DFT results

1. monoclinic Sr<sub>2</sub>HfTiO<sub>6</sub> (P2<sub>1</sub>/c, #14): r2SCAN meta-GGA volume 12.8 Å³ per atom